DFT results

When Zn interstitial in a-Ru70Ta30 (starting positions at the largest voids, after relaxation, mean over sites) is calculated with r²SCAN (remark: not checked against measurements; a learned potential made the glass; some hops end in hardly any well; other atoms move most in some hops), the E_sol at the TS of the minimum-barrier hop (vs. bulk Zn) is 1.50 eV.